Simulation summary

We ran rev-vdW-DF2//r2SCAN+rVV10 on the etch step *Hf + *OH + HF(g) + HF(g) → *Hf-F + HF(g) + H2O(g) (HF turning OH into H2O, with a second HF as the proton's relay) on hydroxylated m-HfO2(001) [7.6 bridging OH nm⁻²] (1.06 nm² cell) (remark: not checked against measurements; a better way to the gas may need less) and found that its total desorption energy of both gaseous products is 1.73 eV.